bare Ta(110), reaction BCl3 → BCl2* + Cl* (dissociative adsorption), 1.23 nm² cell by RPBE//r²SCAN+rVV10 (remark: r2SCAN+rVV10 missed its lab check on barriers) → activation barrier (from the adsorbed state) 0.12 eV, transition-state energy (relative to the separated reactants) -1.04 eV, reverse barrier 1.25 eV
perovskite CaTiO₃ with 1 Ca replaced by Nd and 1 Ti by Al in a supercell of 8 formula units, one quasi-random cell, stress-free, space group P1, pseudocubic axes a ≤ b ≤ c by r²SCAN+rVV10 (remark: not checked against measurements; the perovskite cell's tilts and polarity may come from its cation order; the cell is polar, so this may be a frozen ferroelectric's response; includes local shifts around the defects) → ionic polarization from formal charges 3.8 μC/cm²
hafnium zirconate (HfZrO₄) (space group Pc), nearest-neighbor v_O–v_Zr pair, on the O site with 1 Hf + 2 Zr neighbours at a mean 2.11 Å, net spin 1 μB at charge +1 and 0 μB at charge 0, in a metastable form at charge +1 by HISS (remark: the host also self-traps holes; such barriers missed their lab check, and real ones can be far lower) → Marcus capture barrier (hole capture at charge 0) 0.00 eV
Pt(MeCp)Me3 adsorbed on GaN(0001), with NH2 on three in four of the top Ga atoms and NH3 on the rest, coverage 0.95 per nm², intact by rev-vdW-DF2//r²SCAN+rVV10 (remark: not checked against measurements; the slab has an unscreened polarization field) → adsorption energy (negative if bound) -0.52 eV
amorphous In-Ga-Zn oxide (In:Ga:Zn = 2:1:3), In atom (bonded to 5 O; 3.81 Å from the defect) at interstitial H (charge -1; as H on metal; nearest metals Zn at 1.6 Å, In at 1.9 Å, In at 3.1 Å, In at 3.3 Å and Zn at 3.5 Å) by r2SCAN meta-GGA (remark: not checked against measurements; a learned potential made the glass; usually not the lowest form at this charge; without the cell's charged background, about 0.2 eV higher per unit of positive charge; with the core hole its sign may differ) → initial-state In 1s binding-energy shift (relative to its element's mean in the defect-free film) -0.02 eV, initial-state In 1s binding-energy shift (relative to the same atom without the defect) -0.26 eV
(101)-oriented alpha-cristobalite SiO₂ with 4.9 Q3 Si-OH surface sites per nm², band of the antisymmetric C-H stretch of CH2 bonded to C and Zn (mixed with the antisymmetric C-H stretch of CH3 bonded to C; one mode per cell) at the reacting site after the step Hf-O-H* + ZnEt2 → Hf-O-ZnEt* + C2H6 (earlier: HfCl4 binds at O-H and loses Cl as HCl, then H2O replaces the grafted group's Cl with OH, releasing HCl (three times)), 1.6 nm² cell by r²SCAN+rVV10 (remark: not checked against measurements; the product may have lower forms) → infrared intensity (per cell, field normal to the surface) 7.2 km/mol
Si(100)-(2×1):F with one F per dimer atom, etch step (*Si)2(*SiF)SiF → the surface without it + SiF2(g) (SiF2 leaving, with its neighbour's F; doped with P; P in place of a subsurface Si, two bonds from the site), 1.18 nm² cell by rev-vdW-DF2//r²SCAN+rVV10 (remark: r2SCAN+rVV10 missed its lab check on barriers; a state is metallic, and so sensitive to the k-mesh; for the first to leave a perfect terrace; for very heavy doping, and the dopant's effect is uncertain by about 0.1 eV; the saddle may be that of another motion) → activation barrier 3.28 eV, reverse barrier (from an intermediate) 0.85 eV, overall barrier (largest rise from any state to a later one, desorption included) 3.62 eV
reaction in which Br₂ in water oxidizes the aluminum–nitrogen bond of the AlN model cluster AlCl₂(H₂O)-NH₂, 3 further explicit waters, etchant at 1 mol/L, multistep oxidation by ωB97M-V/SMD//B3LYP-D4 (remark: this method missed its lab check; the metal has fewer neighbors than in many solids, so may react far more easily than its film; the metal may hold too few waters; ωB97M-V's barriers on metals are below measured ones) → gas-phase electronic part of the Gibbs energy barrier at 25 °C -25.8 kJ/mol, continuum solvation part of the Gibbs energy barrier at 25 °C 63.2 kJ/mol, zero-point part of the Gibbs energy barrier at 25 °C 6.3 kJ/mol, thermal enthalpy part of the Gibbs energy barrier at 25 °C -4.2 kJ/mol, entropic (-TΔS) part of the Gibbs energy barrier at 25 °C 67.2 kJ/mol
reactant complex of the gas-phase abstraction Cu(hfac)(vtms) + H → Cu(Si(CH2)(CH3)2(CHCH2))(hfac) + H2, doublet; hfac: hexafluoroacetylacetonate, vtms: vinyltrimethylsilane, SiC5H12 by ωB97X-D3(BJ) → entropy at 298 K and 1 bar relative to the separated reactants -91.3 J/(mol K), Cu-H distance (additional bond between the two reactants) 1.52 Å, Cu-H Mayer bond order (additional bond between the two reactants) 0.89, total Hirshfeld charge on the first reactant's atoms 0.17 e, net spin population on the first reactant's atoms 0.78
one He guest atom on free-standing monolayer h-BN with a double vacancy (two neighbouring atoms removed), at the transition state for passing through by r²SCAN+rVV10 → harmonic wavenumber of the guest with the sheet held still (highest mode) 638 cm-1, harmonic wavenumber of the guest with the sheet held still (2nd highest mode) 569 cm-1, imaginary wavenumber along the path with the sheet held still 275 cm-1
the reaction Ir(EtCp)(chd)* + O* → Ir(chd)* + cyclo[C(CH2CH3)(O)CHCHCHCH]* on Ir(100), chd: 1,3-cyclohexadiene by harmonic transition-state theory on RPBE//rev-vdW-DF2 (remark: an adsorbed state has a lower form, perhaps behind a barrier; DFT didn't follow the whole path) → log10 of the forward rate constant in s⁻¹ (200 °C, per site at unit coverages) 5.8, log10 of the forward rate constant in s⁻¹ (300 °C, per site at unit coverages) 6.9, log10 of the forward rate constant in s⁻¹ (400 °C, per site at unit coverages) 7.7
C_i near SiO₂/4H-SiC on the polar (0001) and (0001̄) faces (model 3), 1.9 Å into the 4H-SiC from interface 1, the Si face, (0001), of 4H-SiC against SiO2, bonded to 1 C + 2 Si at charge +2, bonded to 4 Si at charge -2, Fermi level at the VBM of 4H-SiC, against graphite by r2SCAN meta-GGA (remark: one site in one model; the defect moves or rebonds away from this site; not checked against measurements) → formation energy (charge 0) 5.62 eV
gas-phase ion-pair formation e⁻ + CrCp(NH2) → CrCp⁺ + NH2⁻ + e⁻ by r²SCAN-D4//ωB97X-D3(BJ) (remark: not checked against measurements) → thermochemical threshold energy at 0 K 9.48 eV
bare tungsten (110) substrate, band of the S-C stretch of CH2 bonded to C and S (one mode per cell) at the reacting site after the step EtSH → SEt* + H* (EtSH dissociates at a bond to H), 1.1 nm² cell by DFT (PBEsol) (remark: such values missed their lab check in r2SCAN+rVV10; the product may have lower forms) → harmonic wavenumber 607 cm-1
hydroxylated monoclinic HfO2(-111), with 2.3 terminal OH and 2.3 bridging OH per nm², C atom (in C5O5W; bonded to O and W; C-O 1.15 Å, C-W 1.97 Å) of the adsorbed product of the step W(CO)6 → W(CO)5* + CO, coverage 0.76 per nm² by r²SCAN+rVV10 (remark: the product may have lower forms) → height above the adsorbate-free surface's top heavy atom 3.3 Å
empty Mo site on the Si-terminated C11b MoSi₂(112) surface, top atoms shifted to the lowest form found in the cut's own cell by r2SCAN meta-GGA (remark: not checked against measurements; its lowest form is Si vacancy plus Mo vacancy plus Si adatom; a lower path may exist; a lower form of the defect may exist; may depend on the cell's size; may not be converged with the cell's size; uses lower magnetic states in which it wasn't relaxed; this form of the face wouldn't be stable in equilibrium) → magnitude of the saddle's imaginary frequency (along [11-1]) 3.0 THz